DFT results

1. V$_6$IrPt (space group Pm$\bar{3}$), Ir-193 Moessbauer spectrometry: DFT (r2SCAN) Ir Mössbauer isomer shift with respect to iridium metal 2.38 mm/s, ΔE$_Q$(Ir) 0.00 mm/s
2. SrGaS$_3$ (space group P$\bar{1}$): DFT (r2SCAN) n(Ga 4s) per atom summed over filled states 1.0, centre of gravity of the occupied Ga 4s states with respect to the top of the valence band -7.47 eV, n(Ga 4p) per atom summed over filled states 1.7, n(S 3p) per atom summed over filled states 4.8, centre of gravity of the occupied S 3p states with respect to the top of the valence band -2.19 eV
3. AmZnSbO (space group P4/nmm): DFT (r2SCAN) atomic volume 20.8 Å³/atom
4. TlLa(SO$_3$)$_2$ (space group C2/c): DFT (r2SCAN) n(Tl 6s) per atom summed over filled states 1.9, centre of gravity of the occupied Tl 6s states with respect to the top of the valence band -3.32 eV, n(Tl 6p) per atom summed over filled states 0.6, centre of gravity of the occupied Tl 6p states with respect to the top of the valence band -2.61 eV, n(La 5d) per atom summed over filled states 1.1, centre of gravity of the occupied La 5d states with respect to the top of the valence band -4.44 eV
5. Th$_4$BTe$_2$Se (space group P2/m): r²SCAN+rVV10 density of states at the Fermi energy including spin-orbit interaction 0.61 per eV per atom
6. YScAl (space group Cmcm): DFT (r2SCAN) shear modulus 40.7 GPa, elastic modulus 101 GPa, Poisson ratio 0.24, D$_{calc}$ 3.70 g/cm³, B 63.4 GPa, universal anisotropy 1.8
7. La4Ni3RuSi4 (space group P-4m2): DFT (r2SCAN) N_5d(E$_F$) of La in states/(eV·La atom) 0.59, N_4f(E$_F$) of La in states/(eV·La atom) 0.059, N_3d(E$_F$) of Ni in states/(eV·Ni atom) 0.64, N_4d(E$_F$) of Ru in states/(eV·Ru atom) 0.61, N_3p(E$_F$) of Si in states/(eV·Si atom) 0.37
8. Y$_2$Au$_2$Sn$_3$ (space group Cmcm): DFT (r2SCAN) density of electronic states at ε$_F$ 0.30 per eV per atom
9. GaAlGe (space group F$\bar{4}$3m): DFT (r2SCAN) N_4s(E$_F$) of Ga in states/(eV·Ga atom) 0.042, N_4p(E$_F$) of Ga in states/(eV·Ga atom) 0.20, N_3p(E$_F$) of Al in states/(eV·Al atom) 0.062, N_4s(E$_F$) of Ge in states/(eV·Ge atom) 0.040, N_4p(E$_F$) of Ge in states/(eV·Ge atom) 0.13
10. Sm$_2$PdO$_4$ (space group Cmce): r²SCAN shifted to the HSE06 gap n(0) 2.37, high-frequency dielectric constant 5.61, optical constant n at 589 nm 2.67, optical birefringence (λ → ∞) 0.465, birefringence Δn at 589 nm 0.816, lowest photon energy with direct absorption coefficient α$_{dir}$ ≥ 1 μm⁻¹ 2.51 eV
11. Li3(TeO3)(OH) (space group P21/m): r²SCAN+SOC VB spin splitting 0.00 meV, valence-band spin-splitting coefficient α 0.00 eV Å, spin splitting of the conduction band 0.00 meV, conduction band spin splitting parameter α$_c$ 0.00 eV Å
12. CaFe$_4$Al$_8$ (space group I4/mmm): DFT (r2SCAN) bulk modulus B 103 GPa
13. La$_4$NiS$_7$ (space group C2/m): DFT (r2SCAN) bulk modulus B 64 GPa
14. Zr$_4$InGeC$_2$ (space group P$\bar{6}$m2): DFT (r2SCAN) n(Zr 4d) per atom summed over filled states 2.9, centre of gravity of the occupied Zr 4d states with respect to the Fermi energy -2.62 eV, n(In 5s) per atom summed over filled states 1.2, centre of gravity of the occupied In 5s states with respect to the Fermi energy -5.26 eV, n(In 5p) per atom summed over filled states 2.2, centre of gravity of the occupied In 5p states with respect to the Fermi energy -2.27 eV
15. Na$_3$Nd$_2$SbSe$_6$ (space group C2/m): r²SCAN+rVV10 formation enthalpy -1.55 eV atom⁻¹
16. CrPt12Cu3 (space group P4/mmm): DFT (r2SCAN) shear modulus 81.4 GPa, elastic modulus 220 GPa, Poisson ratio 0.35, D$_{calc}$ 18.5 g/cm³, B 243 GPa, universal anisotropy 0.38
17. Sc2CoNiIn4 (space group Amm2): DFT (r2SCAN) largest sphere-integrated spin magnetic moment 1.00 μB
18. Cu$_8$Zn$_2$Ga (space group Immm): DFT (r2SCAN) lightness in the CIE L*a*b* color space 89, a* (CIELAB colour) 2, b* value 19, chroma (C*$_{ab}$) 19
19. NdGeBO$_5$ (space group P2$_1$/c): DFT (r2SCAN) mean atoms-in-molecules (AIM) basin volume for Nd 16.2 Å3, mean atoms-in-molecules (AIM) basin volume for Ge 7.3 Å3, mean atoms-in-molecules (AIM) basin volume for B 1.2 Å3, mean atoms-in-molecules (AIM) basin volume for O 14.1 Å3
20. NbPtCu (space group P$\bar{6}$m2): DFT (r2SCAN) n(Nb 4d) per atom summed over filled states 4.3, centre of gravity of the occupied Nb 4d states with respect to the Fermi energy -2.45 eV, n(Pt 5d) per atom summed over filled states 8.9, centre of gravity of the occupied Pt 5d states with respect to the Fermi energy -3.86 eV, n(Cu 3d) per atom summed over filled states 9.7, centre of gravity of the occupied Cu 3d states with respect to the Fermi energy -2.93 eV
21. Sn2O(SO4) (space group P-421c): r²SCAN+SOC r2SCAN band gap with spin-orbit coupling 3.93 eV
22. Mg$_2$Ni$_2$Zn (space group Immm): DFT (r2SCAN) Ni quadrupolar coupling constant C$_Q$ (absolute value) 16.0 MHz, highest ν$_{NQR}$(Ni) 8.02 MHz, EFG V$_{zz}$ (Zn) 8.01 ×10²¹ V/m², zinc electric field gradient (EFG) asymmetry parameter 0.88, Zn quadrupolar coupling constant C$_Q$ (absolute value) 23.6 MHz, highest ν$_{NQR}$(Zn) 6.38 MHz
23. SrCuMnS$_3$ (space group P2$_1$/m): DFT (r2SCAN) EFG V$_{zz}$ (Sr) 1.01 ×10²¹ V/m², strontium electric field gradient (EFG) asymmetry parameter 0.16, Sr quadrupolar coupling constant C$_Q$ (absolute value) 7.45 MHz, highest ν$_{NQR}$(Sr) 1.24 MHz, EFG V$_{zz}$ (Cu) 1.63 ×10²¹ V/m², copper electric field gradient (EFG) asymmetry parameter 0.28
24. hexagonal Mg2Ni (space group P6222): DFT (r2SCAN) lightness in the CIE L*a*b* color space 80, a* (CIELAB colour) 1, b* value -8, chroma (C*$_{ab}$) 8
25. La6O5N (space group C2/m): DFT (r2SCAN) distance between the nearest lanthanum and nitrogen atoms 2.56 Å, distance between the nearest lanthanum and oxygen atoms 2.57 Å
26. LaCuF6 (space group R-3m): DFT (r2SCAN) Bader partial charge averaged over La sites 2.46 e, Bader partial charge averaged over Cu sites 1.76 e, Bader partial charge averaged over F sites -0.70 e
27. Y2PtAu (space group Pmc21): DFT (r2SCAN) Bader partial charge averaged over Y sites 1.73 e, Bader partial charge averaged over Pt sites -1.87 e, Bader partial charge averaged over Au sites -1.59 e
28. Fe$_3$Am(BO$_3$)$_4$ (space group C2): hybrid DFT (HSE06) computed lowest direct bandgap 3.27 eV
29. Ac$_4$AlTe$_3$ (space group Pm$\bar{3}$m): r²SCAN+rVV10 centre of gravity of the occupied Te 5s states with respect to the Fermi energy -12.11 eV, n(Te 5p) per atom summed over filled states 4.3, centre of gravity of the occupied Te 5p states with respect to the Fermi energy -3.92 eV
30. V$_5$Se$_4$S$_4$ (space group C2/m): DFT (r2SCAN) elastic stiffness constant C$_{46}$ 6.6 GPa
31. Na$_2$PdCl$_5$ (space group Cmcm): r²SCAN+rVV10 luminous transmittance T$_{lum}$ for a 10 nm thin film 81 %, hyperbolic spectral bandwidth Δ(ħω) 1.91 eV, average interband ε₂ between 800 and 2500 nm 0.21
32. Rb$_2$Li$_2$NpTe$_4$ (space group C2/m): r²SCAN+rVV10 mean atoms-in-molecules (AIM) basin volume for Rb 30.0 Å3, mean atoms-in-molecules (AIM) basin volume for Li 3.9 Å3, mean atoms-in-molecules (AIM) basin volume for Np 22.5 Å3, mean atoms-in-molecules (AIM) basin volume for Te 52.1 Å3